Simulation summary

## 4H-SiC (P63mc), Mg on Si's site next to P on C's site, on the quasi-cubic site of C and the quasi-cubic site of Si, net spin 1 μB at charge 0 and 0 μB at charge -1
hybrid DFT (HSE06) results
remark: from an extrapolated curve; such barriers missed their lab check, and real ones can be far lower
ΔE$_b$ for hole capture, q = -1 (classical, from potential energy curves along the configuration coordinate): 0.26 eV

## monoclinic HfO2 (P21/c), Sr on Hf's site next to interstitial Li, net spin 1 μB at charge 0 and 0 μB at charge -1, in a metastable form at charge -1
DFT (r2SCAN) results
remark: one charge is never the lowest (negative U); the host also self-traps holes; from an extrapolated curve; such barriers missed their lab check, and real ones can be far lower
ΔE$_b$ for hole capture, q = -1 (classical, from potential energy curves along the configuration coordinate): 0.13 eV
ΔE$_b$ for h⁺ capture (Marcus), initial charge state -1: 0.16 eV

## hafnium zirconium oxide HfZrO$_4$ (Pc), substitutional carbon impurity at the oxygen site next to hydrogen in an interstitial position ($\mathrm{C_{O}}$–$\mathrm{H_{i}}$), O site, 1 Hf + 2 Zr neighbours at a mean 2.11 Å, net moment 0 μB at charge +3 and 1 μB at charge +2, metastable form at charge +2
DFT (r2SCAN) results
remark: it has rearranged away from the named sites; one charge is never the lowest (negative U); from an extrapolated curve; such barriers missed their lab check, and real ones can be far lower
classical activation energy for electron capture at charge +3, from the CC diagram: 0.02 eV
nonradiative electron capture barrier in the Marcus approximation, charge state +3 before capture: 0.00 eV

## aluminum nitride AlN, substitutional potassium impurity at the aluminum site (KAl), total spin moment of 1 μB in the -1 charge state and 0 μB in the -2 charge state
HISS results
remark: from an extrapolated curve; such barriers missed their lab check, and real ones can be far lower
ΔE$_b$ for hole capture, q = -2 (classical, from potential energy curves along the configuration coordinate): 0.87 eV

## α-Al$_2$O$_3$ (R$\bar{3}$c), substitutional fluorine impurity at the oxygen site next to an oxygen vacancy defect (FO–VO), total spin moment of 1 μB in the 0 charge state and 0 μB in the -1 charge state
HISS results
remark: such barriers missed their lab check, and real ones can be far lower
classical activation energy for electron capture at charge 0, from the CC diagram: 0.01 eV
nonradiative electron capture barrier in the Marcus approximation, charge state 0 before capture: 0.01 eV

## Ge, carbon substitutional next to a nitrogen substitutional (CGe–NGe), total spin moment of 1 μB in the -2 charge state and 0 μB in the -3 charge state
DFT (r2SCAN) results
remark: it has rearranged away from the named sites; one charge is never the lowest (negative U); depends on the cell's size; one charge would lose its carrier to a band; such barriers missed their lab check, and real ones can be far lower
classical activation energy for electron capture at charge -2, from the CC diagram: 0.03 eV
nonradiative electron capture barrier in the Marcus approximation, charge state -2 before capture: 0.03 eV

## bixbyite In$_2$O$_3$ (Ia$\bar{3}$), substitutional tellurium impurity at the oxygen site (TeO), total spin moment of 0 μB in the +4 charge state and 1 μB in the +3 charge state
hybrid DFT (HSE06) results
remark: it has rearranged away from the named sites; one charge is never the lowest (negative U); from an extrapolated curve; such barriers missed their lab check, and real ones can be far lower
classical activation energy for electron capture at charge +4, from the CC diagram: 0.06 eV
nonradiative electron capture barrier in the Marcus approximation, charge state +4 before capture: 0.07 eV

## wurtzite ZnO (P63mc), Ga on Zn's site next to a vacancy of O, net spin 1 μB at charge +2 and 0 μB at charge +1
HISS results
remark: one charge is never the lowest (negative U); the pair isn't bound at some charges; such barriers missed their lab check, and real ones can be far lower
classical activation energy for electron capture at charge +2, from the CC diagram: 0.19 eV
nonradiative electron capture barrier in the Marcus approximation, charge state +2 before capture: 0.10 eV
ΔE$_b$ for hole capture, q = +1 (classical, from potential energy curves along the configuration coordinate): 0.01 eV
ΔE$_b$ for h⁺ capture (Marcus), initial charge state +1: 0.01 eV